crystal & symmetry & system & functional & result \\
\hline
Ba2Cd2BiAsF2 & P4mm & 1 + 1 superlattice & HSE06+D3(BJ)-ATM & calculated band gap 1.12 eV \\
Ni2PtPdCo2Fe2 & R3m, #160 & superlattice with 1/1 periodicity & DFT-PBE & magnetic moment 1.39 μB/atom \\